{"formula": "K2RuONI5", "sg": "Pnma", "case": "K vacancy hopping, ion charge: 1, path: the easiest", "xc": "HSE06 on a learned potential's paths", "Em [eV]": 0.55}
{"formula": "NiCr2S4 (100) surface", "sg": "C2/m", "case": "a half layer of Ni termination above S", "xc": "r²SCAN", "work function Φ [eV]": 5.79}
{"formula": "Mg2Te2O7", "sg": "Cm", "case": "Te vacancy defect (Vac_Te)", "xc": "DD-RSH-CAM", "trap level Et − Ev (2+/+) [eV]": 0.37, "trap depth Ec − Et (2+/+) [eV]": 5.78, "trap level Et − Ev (+/-) [eV]": 3.05, "trap depth Ec − Et (+/-) [eV]": 3.11, "trap level Et − Ev (-/2-) [eV]": 3.70, "trap depth Ec − Et (-/2-) [eV]": 2.45}
{"formula": "Zn3GaAlSe6", "sg": "R3", "case": "Si on Ga's site, in the growth that favours it most", "xc": "r2SCAN with HSE06 band edges", "formation energy at the VBM for charge state +1 [eV]": -0.62, "formation energy at the VBM for charge state -1 [eV]": 3.73}
{"formula": "BaZnO2", "sg": "P3121", "case": "Zn vacancy", "xc": "r2SCAN with HSE06 band edges", "remark": "further charges may be stable", "PL FWHM (300 K, electron capture, initial charge -1) [eV]": 0.54}
{"formula": "SiGe", "case": "Sb migration by the interstitial mechanism, ordered zinc-blende, charge +1", "xc": "RPA+ on r2SCAN's orbitals", "remark": "In r2SCAN a form with the displaced host atom further from the guest, or the host further rearranged, lies up to 0.2 eV below the lowest compact form; In r2SCAN the search met a form with two or more host atoms on other elements' sites, 1.3 eV under the path's top", "3D migration barrier [eV]": 0.99}
{"formula": "CaAl2Te4", "sg": "P4/nbm", "case": "interstitial Te (Te_i)", "xc": "r2SCAN+rVV10 with HSE06 band edges", "zero-phonon energy for hole capture at a centre of charge +1 [eV]": 1.12, "E_rel (h⁺ capture at q = +1) [eV]": 0.50, "average phonon energy for hole capture in charge state +1 [meV]": 16, "S (Huang–Rhys, lower bound) for h⁺ capture at q = +1": 31.7, "classical barrier ΔEb for non-radiative hole capture in the +1 charge state [eV]": 0.19, "free-to-bound emission peak (radiative hole capture, initial q = +1) [eV]": 0.62}
{"formula": "Zr2InN", "sg": "P6_3/mmc", "case": "neutral N vacancy defect (Vac_N), at the N-rich extreme", "xc": "r²SCAN", "unrelaxed formation energy E_f [eV]": 4.77, "change in total magnetization [Bohr magnetons]": 0.0}